Computed values

- H_i in a stack of amorphous SiO2 between Mo(110) electrodes at 1.8 excess O per square nanometre, N = 8.9×10¹³ cm⁻², inside the electrode at 3.8 Å from interface 1: r2SCAN (remark: one site in one model) shortest bond length of the H atom, to Mo 1.83 Å, Bader charge of the H atom -0.56 e
- interstitial H in a stack of monoclinic HfO2(010) between Mo(110) electrodes with 5.6 more O per nm², N = 9.4×10¹³ cm⁻², inside the electrode at 3.3 Å from interface 1: r2SCAN (remark: one site in one model) shortest bond length of the H atom, to Mo 1.84 Å, Bader charge of the H atom -0.56 e